Calculated properties

According to r2SCAN+D3(BJ), Sb substituting for S in TaSnS2Se2 (P-3m1) (1 in 8) has a D(E) averaged from about 0.4 eV below to about 0.4 eV above EF of 0.357 states/eV per atom. According to r²SCAN, WTi2C2Si (P63/mmc) has a D(E) averaged from about 0.4 eV below to about 0.4 eV above EF of 0.439 states/eV per atom. According to HSE, neutral Zr on the Ti site (ZrTi) (site 1 of 3) in NbTi3ZrN5 (R3m, no. 160) (40-atom cell) has a D(E) averaged from about 0.4 eV below to about 0.4 eV above EF of 0.309 states/eV per atom. At the GGA-PBEsol level, neutral Sn on the Ge site (SnGe) (site 2 of 4) in ordered Sn0.5Si2.5Ge2C (P1, no. 1) (24-atom cell) (remark: doubtful: the cells may differ in a second way, such as a distortion that only some of them made, so their differences needn't come from the stated change) shows a D(E) averaged from about 0.4 eV below to about 0.4 eV above EF of 0.214 states/eV per atom. At the GGA-PBEsol level, a Si dopant on a C site (SiC) in RhYBC (P4/nmm, no. 129) (1 in 8) shows a D(E) averaged from about 0.4 eV below to about 0.4 eV above EF of 0.338 states/eV per atom. According to GGA-PBEsol, AuTi3H3 (Pm-3n, no. 223) has a D(E) averaged from about 0.4 eV below to about 0.4 eV above EF of 0.551 states/eV per atom. According to HSE, a Zr dopant on a Ti site (ZrTi) in TaTiGe (P31m, no. 157) (1 in 9) has a D(E) averaged from about 0.4 eV below to about 0.4 eV above EF of 0.523 states/eV per atom. According to rMS-RPBEl, a P dopant on a Si site (PSi) in TaZr2SiC4 (P3m1, no. 156) (1 in 4) has a D(E) averaged from about 0.4 eV below to about 0.4 eV above EF of 0.346 states/eV per atom.